DFT results

compound & symmetry & method & result \\
\hline
C18H12CuN6S4 & P-1 & r2SCAN+rVV10 & electrons per atom (filled shells, H 1s) 0.6; band centre from the valence band top (filled shells, H 1s) -7.40 eV; electrons per atom (filled shells, S 3p) 4.3; band centre from the valence band top (filled shells, S 3p) -3.15 eV \\
CePt2Al2 & P4/nmm & DFT-r2SCAN & electrons per atom (filled shells, Ce 5d) 2.1; band centre from the Fermi level (filled shells, Ce 5d) -2.61 eV; electrons per atom (filled shells, Ce 4f) 1.1; band centre from the Fermi level (filled shells, Ce 4f) -0.36 eV; electrons per atom (filled shells, Pt 5d) 9.0; band centre from the Fermi level (filled shells, Pt 5d) -3.86 eV \\
La2RuAu3Al4 & P-4m2 & DFT-r2SCAN & electrons per atom (filled shells, La 5d) 2.1; band centre from the Fermi level (filled shells, La 5d) -2.44 eV; electrons per atom (filled shells, La 4f) 0.2; band centre from the Fermi level (filled shells, La 4f) -1.88 eV; electrons per atom (filled shells, Ru 4d) 7.6; band centre from the Fermi level (filled shells, Ru 4d) -1.99 eV \\
KAtO3 & R3m & DFT-r2SCAN & electrons per atom (filled shells, K 3p) 6.0; band centre from the valence band top (filled shells, K 3p) -12.60 eV; electrons per atom (filled shells, At 6p) 1.9; band centre from the valence band top (filled shells, At 6p) -5.60 eV; electrons per atom (filled shells, O 2p) 5.0; band centre from the valence band top (filled shells, O 2p) -2.66 eV \\